Cu2HfSe3 (copper hafnium selenide) (No. 12), Se vacancy (VSe), most favourable growth environment for this defect, position 4i, (x, y, z) = (0.42, 0, 0.65) | r²SCAN with HSE06 band edges | formation energy with Fermi level in mid gap: 2.58 eV
Hf3ZrO8 (P1), O vacancy, site 1a at 0.34 0.64 0.6, in the growth that favours it most | r²SCAN with HSE06 band edges (remark: further charges may be stable) | formation energy with Fermi level in mid gap: -0.47 eV
dysprosium sesquioxide (No. 206), Dy-site Na (NaDy), 8a site (0, 0, 0), most favorable growth conditions for the defect | r²SCAN with HSE06 band edges (remark: further charges may be stable) | formation energy with Fermi level in mid gap: 0.38 eV
Ag2CdO4 (silver cadmium oxide) (No. 88), Cd-site Li (LiCd), reservoirs: phases into which the host would decompose | r²SCAN with HSE06 band edges | formation energy with Fermi level in mid gap: 1.94 eV